Calculated properties

* ZrPd2Si2 (Cmc21), neutral zirconium vacancy (V(Zr)), relative to the pure elements, supercell of 30 atoms: DFT (PBEsol) formation energy 3.46 eV
* RhBiS (P213): WC median energy of the optical transitions 1.952 eV
* TiRuSi(100) slab (Pnma), d_slab = 6.0 Å: MS0 work function 4.30 eV
* Cs2ScAgF6 (Fm-3m), neutral silver self-interstitial (Ag(i)), calculated in a cell of 40 atoms: DFT (LDA) (remark: doubtful) net spin moment of the cell 0.470 μB, largest spin moment on one atom 0.206 μB